Calculated properties

- Pb2AgCuNi4 (#25), superlattice, 1/1 stacking: DFT-r2SCAN formation energy 0.20 eV/atom